Computed values

Compound & Space group & System & Theory & Remark & Result \\
\hline
Sr$_5$Sn$_3$ & I4/mcm & r2SCAN structure & r2SCAN + Boltzmann transport with a constant mean free path & this method missed its lab check; the structure isn't fully relaxed; its Fermi surface is small, so slight doping could change this greatly; a component's sign depends on the scattering that is assumed & ordinary weak-field Hall coefficient at 295 K (negative if electron-like) (field along a) -189 ×10⁻¹⁰ m³/C; ordinary weak-field Hall coefficient at 295 K (negative if electron-like) (field along c) 29.6 ×10⁻¹⁰ m³/C; ordinary weak-field Hall coefficient at 295 K (negative if electron-like) (averaged over directions) -116 ×10⁻¹⁰ m³/C \\
atomic F adsorbed on hydroxylated α-Al2O3(0001), with 15.3 bridging OH per nm² & - & coverage 0.73 per nm² & ωB97M-V//r2SCAN+rVV10 & not checked against measurements; at best metastable, as a reacted form is lower in r2SCAN+rVV10 & adsorption energy (negative if bound) -0.89 eV; adsorption energy (against half a free F2 molecule) -0.07 eV \\
first transition state in the aqueous cleavage of the Si-Si bond of Si(OH)3-SiH3 (a cluster model of silicon) by water & - & 6 further explicit waters, in pure water, associative path; at this point: Si-O forms and H transfer & B3LYP-D4/C-PCM & - & Si-Si distance (bond to the leaving group) 2.358 Å; magnitude of the imaginary frequency 383 cm-1; Si-O distance (forming bond) 1.883 Å; angle between the forming bond and the bond to the leaving group 89 degrees \\
nitrogen incorporated in place of oxygen in an amorphous InGaZnO$_4$ network quenched at 3 kelvin per picosecond & - & at an O site originally bonded to Zn at 1.99 Å, In at 2.03 Å, In at 2.05 Å & HSE06 (relaxed in HSE06) & a learned potential made the glass; not checked against measurements, and a related check on crystals missed; one site in one model & effective correlation energy U 0.28 eV \\
monoclinic HfO2 & P21/c & F on O's site next to a vacancy of O, in its lowest form at each charge & HSE06 & the supercell may bias an open shell's anisotropy; not checked against measurements & slope of the formation energy with tensile biaxial strain in the (001) plane (charge 0) -17 meV/%; slope of the formation energy with tensile strain under uniaxial stress along [100] (charge 0) -4 meV/% \\
gaseous TaCl(NMe2) & - & name: chloro(dimethylamido)tantalum & ωB97X-D3(BJ) & a ground state's spin is unsure & zero-point energy 2.255 eV \\
silicon (111) surface, fully hydrogen-terminated with one H per top Si atom, after adsorbing 1.7 HF per nm² & - & removal of one surface atom as SiF2(g), 1.15 nm² cell & RPBE//r2SCAN+rVV10 & not checked against measurements; a rebuilt layer, which a real surface needn't reach; an upper bound & removal energy (at the easiest site found, with any ligands taken from the surface) 1.18 eV \\
gas-phase reaction SeMe(tBu) → SeMe + tBu & - & - & PBE0-D3(BJ) & - & Se-C distance to the leaving ligand in the reactant 1.982 Å; total Wiberg-Mayer bond order to the leaving ligand 0.93; relaxed force constant of the bond that breaks 215 N/m; Bader charge on the leaving ligand in the reactant -0.03 e; electronic dissociation energy to unrelaxed fragments 286 kJ/mol \\